First-principles data

rhombohedral HgN<sub>5</sub>Si<sub>2</sub>Ti<sub>2</sub> (R-3m) | r2SCAN+rVV10 | formation energy per atom -1.37 eV per atom
tetragonal intermetallic LaRu<sub>2</sub>Ga<sub>2</sub> (P4/mmm) | r²SCAN | formation energy per atom -0.36 eV per atom
BaSeO3 (Pm-3m) | r2SCAN+rVV10 | formation energy per atom -1.72 eV per atom; vs observed: BaSeO3 (P21/m): formation enthalpy = -249.31 kcal/mol, or -2.1622 eV/atom (298 K, reaction calorimetry)
MoSi2-type CuHf<sub>2</sub> | r²SCAN | formation energy per atom -0.15 eV per atom
tetragonal lithium palladium hydride (LiPdH<sub>2</sub>) (I4<sub>1</sub>/amd) | r²SCAN | formation energy per atom -0.39 eV per atom
MoSn5Se2 (P-3m1) | r2SCAN+rVV10 | formation energy per atom -0.20 eV per atom
tetragonal intermetallic DyTl<sub>2</sub>In (P4/mmm) | r²SCAN | formation energy per atom -0.36 eV per atom
trigonal sodium barium bismuth chloride (NaBaBiCl<sub>6</sub>) (P312) | r2SCAN+rVV10 | formation energy per atom -2.00 eV per atom
orthorhombic magnesium aluminum silicide (MgAlSi) (Pnma) | r²SCAN | formation energy per atom -0.03 eV per atom
Ba2ZrO3F2 (I-4m2) | r2SCAN+rVV10 | formation energy per atom -3.56 eV per atom
Mg2Ti4C3O3 (C2/m) | r²SCAN | formation energy per atom -1.98 eV per atom
orthorhombic Br<sub>2</sub>Ge (Pnma) | r²SCAN | formation energy per atom -0.56 eV per atom
orthorhombic Cl<sub>6</sub>HfTe<sub>6</sub> (Pbcm) | r2SCAN+rVV10 | formation energy per atom -1.01 eV per atom
monoclinic intermetallic Pd<sub>7</sub>Ga<sub>3</sub> (C2/m) | r²SCAN | formation energy per atom -0.59 eV per atom
orthorhombic bismuth molybdenum oxide (Bi<sub>2</sub>MoO<sub>6</sub>) (Aea2) | r²SCAN | formation energy per atom -1.74 eV per atom
CuCoMn2O6 (R3) | r2SCAN+U | formation energy per atom -1.54 eV per atom
rhombohedral BaS<sub>2</sub>Sn<sub>4</sub>Te<sub>3</sub> (R-3m) | r²SCAN | formation energy per atom -0.69 eV per atom
BeCO3·H2O (P1) | r2SCAN+rVV10 | formation energy per atom -1.69 eV per atom
trigonal Al<sub>4</sub>O<sub>9</sub>Sb<sub>2</sub> (P-3c1) | r²SCAN | formation energy per atom -2.65 eV per atom
triclinic C<sub>4</sub>K<sub>3</sub>N<sub>4</sub>O<sub>2</sub>Tc (P-1) | r2SCAN+rVV10 | formation energy per atom -0.59 eV per atom
Li4Al3Ge3O12Cl (P-43n) | r²SCAN | formation energy per atom -2.46 eV per atom
tetragonal GeS<sub>2</sub> (I-42d) | r²SCAN | formation energy per atom -0.40 eV per atom; vs observed: GeS2 (phase not stated): formation enthalpy = -125.4 kJ/mol, or -0.4332 eV/atom (298 K)
tetragonal intermetallic LiTiIn<sub>2</sub> (P4/mmm) | r²SCAN | formation energy per atom -0.29 eV per atom
tetragonal intermetallic LiZr<sub>2</sub>NbIn<sub>2</sub> (P4/mmm) | GGA-PBEsol | formation energy per atom -0.21 eV per atom